First-principles data

According to ωB97M-V//ωB97X-D3(BJ), the gas-phase dissociative electron attachment e⁻ + InCl2(OSiMe3) → InCl2 + OSiMe3⁻ (remark: not checked against measurements) has a thermochemical threshold energy at 0 K of 0.80 eV.
At the transition-state theory on rev-vdW-DF2//r2SCAN+rVV10 level, the reaction O-H* + Mo(cht)(CO)3 → O-Mo(CO)3(cht·H)* (Mo(cht)(CO)3 = tricarbonyl(cycloheptatriene)molybdenum) at a full inhibitor layer of bis(dimethylamino)dimethylsilane (bound by SiMe2(NMe2)2 + H* → SiC4H12N* + C2H7N; 2.1 per nm²), less one molecule per cell, on a-SiO2 slab with 4.1 surface OH per nm² (1.45 nm² surface unit cell, gas-phase pressure of 10 Pa) (remark: not checked against measurements; a lower path may exist; one patch of a glass that a learned potential made; the product can fall back, so it assumes a further step that takes 1 s; the reference layer relaxed to a lower form; the slab has a lower form; with estimated vibrations) shows a log10 of the net rate per site in s⁻¹, ignoring competing reactions (150 °C) of -15.3, a log10 of the net rate per site in s⁻¹, ignoring competing reactions (250 °C) of -15.1 and a log10 of the net rate per site in s⁻¹, ignoring competing reactions (350 °C) of -15.0.